Q: What does r2SCAN+rVV10 give for CsGaSe2-mC64 (space group C2/c)?
A: The stiffness matrix element C11 is 41.1 GPa, the stiffness matrix element C12 is 22.6 GPa, the stiffness matrix element C13 is 18.4 GPa, the stiffness matrix element C22 is 41.1 GPa, the stiffness matrix element C23 is 18.3 GPa and the stiffness matrix element C33 is 49.1 GPa.

Q: What does r2SCAN+rVV10 give for GeK2Se3 (space group P-1, No. 2)?
A: The stiffness matrix element C44 is 12.6 GPa, the stiffness matrix element C55 is 6.4 GPa, the stiffness matrix element C66 is 5.2 GPa, the stiffness matrix element C14 is 2.0 GPa, the stiffness matrix element C15 is -2.7 GPa and the stiffness matrix element C16 is -2.6 GPa.

Q: What does r2SCAN+rVV10 give for AgCoTe4 (space group C2/m, No. 12)?
A: The stiffness matrix element C44 is 31.2 GPa, the stiffness matrix element C55 is 30.4 GPa, the stiffness matrix element C66 is 22.3 GPa, the stiffness matrix element C15 is -11.1 GPa, the stiffness matrix element C25 is 8.7 GPa and the stiffness matrix element C35 is -5.6 GPa.

Task: estimate the r2SCAN+rVV10 result for C3H6BiN9O (space group P21/c).
Answer: stiffness matrix element C11 32.9 GPa, stiffness matrix element C12 14.8 GPa, stiffness matrix element C13 11.3 GPa, stiffness matrix element C22 31.3 GPa, stiffness matrix element C23 12.0 GPa and stiffness matrix element C33 44.3 GPa